First-principles data

| crystal | case | theory | remark | Bader charge of H [e] |
|---|---|---|---|---|
| interstitial H in amorphous InGaZnO4 of low density (5.24 g/cm³) | charge 0, with H bonded to Zn at 1.74 Å, and 2.22 Å from the nearest O | r²SCAN | a learned potential made the glass | -0.07 |